Formula	Symmetry	System	Functional	Remark	Result
Ir substituting for one Si atom at a depth of 2.6 Å in Si/Ti-terminated Ti5Si3(0001)	-	-	r²SCAN+rVV10 on rescaled rev-vdW-DF2 geometries	the same calculation in rev-vdW-DF2 missed its lab check on pure metals; the slab may have a lower magnetic state; not fully relaxed	substitution energy E_sub (Ir on the Si site, elemental solid reference states) 0.33 eV
H elimination from adsorbed cyclo[C(CH2)CHCHCHCH] to cyclo[C(CH2)CCHCHCH]* and H* on the D0₂₃-ZrAl3(110) surface terminated by Al	-	-	RPBE//rev-vdW-DF2	not checked against measurements	reaction energy with each species adsorbed separately 0.57 eV
In2O3 in the amorphous state	-	reaction In-O + NH3 → In-NH2 + H-O of one molecule with one In-O bond, for one 2.15 Å bond chosen as representative, with 5 O around the In under attack and 4 In around the leaving O, at 99°, 102° and 107° to the bond	rev-vdW-DF2 on r²SCAN+rVV10 geometries	barely checked against measurements; a learned potential made the glass; other bonds change too; probably about 0.2 eV too low, to judge by coupled cluster on molecules; the search is unsure in glasses with a metal; the attacked bond doesn't fully break	transition state energy ETS (referenced to the free gas and pristine glass) 2.81 eV
LaAlO3 in the amorphous state	-	reaction La-O + H2 → La-H + H-O of one molecule with one La-O bond, mean from a sample of 3 typical bonds	rev-vdW-DF2 on r²SCAN+rVV10 geometries	the same calculation in r2SCAN+rVV10 missed its lab check on reaction energies; a learned potential made the glass; the search is unsure in glasses with a metal; at some sites the attacked bond doesn't fully break; at some sites it includes a lasting rearrangement of the glass	ΔE_rxn (vs. free molecule + empty glass, negative = favourable) 1.53 eV
AlSb (F-43m) with 6.25% of the Al atoms replaced by Sn (1.1×10²¹ cm⁻³)	-	neutral dopants in a periodic supercell, lattice constants fixed at the undoped r2SCAN+rVV10 values, without SOC	DFT-r2SCAN	not checked against measurements; its carriers are neither clearly free nor bound	calculated ⟨E⟩ − Ev of the impurity band in the bandgap 1.41 eV; calculated in-gap impurity band minimum (energy above the VBM) 1.01 eV; calculated E_max(in-gap impurity band) − Ev 1.55 eV; electron filling of the in-gap dopant band 51 %; proportion of the impurity-induced gap states residing on tin 21 %; fraction of the in-gap impurity band localized on the nearest neighbors of Sn 47 %
the reaction Mo((CH3)3CN)2(N(CH3)2)2* → Mo((CH3)3CN)2(N(CH3)2)* + N(CH3)2* on Mo(321) precovered with 1.8 (CH3)3CN per nm²	-	1.67 nm² cell	harmonic transition-state theory on RPBE//rev-vdW-DF2	may be too fast, as any rise to the separated fragments isn't counted	log₁₀ of the reaction probability per gas-surface collision at 300 °C, without blocking by the layer -30.9
IrCl3(a) → IrCl2(a) + Cl(a) on the Ir(111) surface with a preadsorbed zinc density of 15.5 atoms/nm²	-	supercell area of 1.03 nm²	harmonic transition-state theory on optB88-vdW//rev-vdW-DF2	the same calculation in rev-vdW-DF2 missed its lab check on clean surfaces' barriers; may be too fast, as any rise to the separated fragments isn't counted	log10 of the reactive sticking coefficient at 300 °C 0.0
Si dangling bond with three O back-bonds near the nitrided SiO2/Si0.75Ge0.25(110) interface, with the Si0.75Ge0.25 strained to Si	-	6.1 Å into the amorphous SiO2 from interface 1, total charge 0, reaction: Si• + H2O → Si-OH + H	HISS + transition-state theory with a kT/h prefactor	one path at one site in one model; the bonds that change differ from those named; only one step of a longer route, starting from an intermediate; the products have a lower arrangement; not checked against measurements	log10 of the backward rate constant in s⁻¹, including ZPE correction, at 125 °C -1.1; log10 of the backward rate constant in s⁻¹, including ZPE correction, at 400 °C 4.8
monoclinic HfO2	No. 14	vacancy on the O sublattice next to a N dopant on an O site (V(O)–N(O)), at O sites with 3 Hf neighbors (average 2.08 Å) and 3 Hf neighbors (average 2.08 Å), spin moment 1 μB in the +2 charge state and 0 μB in the +1 charge state, with the +1 charge state in a metastable structure	DD-r²SCAN	one charge is never the lowest (negative U); the host also self-traps holes; from an extrapolated curve; such barriers missed their lab check, and real ones can be far lower	classical hole trapping barrier from configuration-coordinate potential energy curves, defect charge +1 before capture 0.30 eV
Cu(hfac) adsorbed on Al/Cu-terminated η2-CuAl(001) (axes b < c < a)	-	hfac: hexafluoroacetylacetonate	rev-vdW-DF2	this method missed its lab check	formation energy relative to Cu(s), H2O(g), CH4(g), HF(g) and H2(g) 7.13 eV
acidic Si–O hydrolysis (cluster: Si(OH)2F-OSi(OH)3, model for: SiO2, etchant: aq. H3O⁺)	-	+1 explicit H2O, [etchant] = 1 M, associative route	PBE0-D3(BJ)/SMD//B3LYP-D4	this method missed its lab check; no saddle was found, so a constrained structure stands in for it; in ωB97M-V/SMD it lies below a neighboring minimum, so is no barrier from that side; with so few waters the separated reactants lie too high, so the etchant seems too reactive	G_rel of the 4th TS (Si–O bond-breaking step, 25 °C, separated reactants as reference) 89.9 kJ mol⁻¹
gas-phase conversion of SiF4 to SiF3OCH(CH3)2 via protonolysis by CH3CH(CH3)OH with release of HF	-	-	ωB97M-V//ωB97X-D3(BJ)	-	reaction enthalpy ΔHr (298 K) 22.9 kJ mol⁻¹; Gibbs free energy change for the reaction at 100 °C and 1 bar 29.0 kJ mol⁻¹; Gibbs free energy change for the reaction at 200 °C and 1 bar 31.2 kJ mol⁻¹; Gibbs free energy change for the reaction at 300 °C and 1 bar 33.4 kJ mol⁻¹; Gibbs free energy change for the reaction at 400 °C and 1 bar 35.5 kJ mol⁻¹